B2 N1 P1 [P3m1, no. 156] by DFT (PBEsol) (remark: doubtful: the gap is so narrow that the bands may be inverted) -> mean electron effective mass 0.41 m_e
Cl1 Mn2 P1 [P-6m2, no. 187], at the lattice parameters of Mn2AsCl by DFT (PBE) -> net magnetic moment 0.00 μB/atom
As1 In1 Sc1 Ta1 [Pmmn, no. 59] by r2SCAN meta-GGA -> volume 21.0 Å³/atom
Sc2InN3 [P-3m1] by HSEsol -> calculated band gap 2.08 eV
Ge6 Si1 Sn5 [P3m1, no. 156], +2% (11-20) biaxial strain by DFT (PBEsol) (remark: doubtful) -> energy relative to the unstrained cell 6.362 meV/atom
O6 Pb4 Pt1 [R-3c, no. 167] by DFT (PBE) (remark: doubtful: it includes the strain energy of another functional's geometry) -> formation energy -0.81 eV/atom
C2 Si1 Ti1 [P3m1, no. 156] by PET-OMAD-S (machine-learned potential) -> volume 11.6 Å³/atom
O6 Pb2 Sn1 Ti1 [Pmm2, no. 25] by DFT (PBE) -> density 8.130 g/cm³, mean distance to the nearest neighbour 2.063 Å, lattice constant a 4.030 Å, lattice constant b 7.990 Å, lattice constant c 4.294 Å, mean distance from the Sn site to its 6 nearest neighbours 2.093 Å